Within ωB97X-D3(BJ), PtCl2(CO)2 + Al(C2H5)3 → Pt(C2H5)Cl(CO)2 + Al(C2H5)2Cl (gas-phase ligand exchange) is found to have a Pt–Cl bond distance (reacting bond, first reactant) of 2.28 Å, a Mayer bond order of the reacting Pt-Cl bond in the first reactant of 0.81, a Hirshfeld charge of Pt in the first reactant of 0.33 e, a R_Al–C (reacting bond in reactant 2) of 1.96 Å, a second-reactant Mayer bond order for the Al–C bond that undergoes reaction of 1.03 and a Hirshfeld partial charge on the Al atom of the second reactant of 0.57 e.